FeNi2 in I4/mmm / EAM (force field) / minimum optical phonon frequency ω_min at the Γ point (imaginary modes negative) 247.6 cm-1
PtAu5Cu6 in Immm / DFT (PBEsol) / minimum optical phonon frequency ω_min at the Γ point (imaginary modes negative) 66.99 cm-1
CoNi3 in R-3m / DFT (PBEsol) / minimum optical phonon frequency ω_min at the Γ point (imaginary modes negative) 111.8 cm-1
Cs2HgSnTe4 in I-42m / PET-OMat-S (machine-learned potential) / minimum optical phonon frequency ω_min at the Γ point (imaginary modes negative) 26.34 cm-1
Co3PtNi3 in P63/m / MACE-MPA-0 (machine-learned potential) / minimum optical phonon frequency ω_min at the Γ point (imaginary modes negative) 94.66 cm-1
ScZr5N6 in C2/m / DFT (PBEsol) / minimum optical phonon frequency ω_min at the Γ point (imaginary modes negative) 161.5 cm-1
Zr3MoAl2N2 in P3m1 / PET-OMat-S (machine-learned potential) / minimum optical phonon frequency ω_min at the Γ point (imaginary modes negative) 73.59 cm-1
Ca3Zn in Pnma / DFT (PBEsol) / minimum optical phonon frequency ω_min at the Γ point (imaginary modes negative) 46.10 cm-1
Ti5Pt4Pd in P4/mmm / DFT (PBEsol) / minimum optical phonon frequency ω_min at the Γ point (imaginary modes negative) 45.59 cm-1
ScAgTe2O8 in Cmmm / MACE-MPA-0 (machine-learned potential) / minimum optical phonon frequency ω_min at the Γ point (imaginary modes negative) 53.99 cm-1
Ta3Mo2Fe in P4/mmm / DFT (PBEsol) / minimum optical phonon frequency ω_min at the Γ point (imaginary modes negative) 70.67 cm-1
mu-Ta6Ni7 / DFT (PBEsol) / minimum optical phonon frequency ω_min at the Γ point (imaginary modes negative) 63.49 cm-1
Ge3AsP2 in C2/m / MACE-MPA-0+D3(BJ) (machine-learned potential) / minimum optical phonon frequency ω_min at the Γ point (imaginary modes negative) 60.82 cm-1
YScSb2 in Pmmn / PET-MAD-S 1.6 (machine-learned potential) / minimum optical phonon frequency ω_min at the Γ point (imaginary modes negative) 56.17 cm-1
Cu8Al in I4/mmm / DFT (PBEsol) / minimum optical phonon frequency ω_min at the Γ point (imaginary modes negative) 143.6 cm-1
V4Cr2Mn3 in P-3m1 / PET-OMat-S (machine-learned potential) / minimum optical phonon frequency ω_min at the Γ point (imaginary modes negative) 179.8 cm-1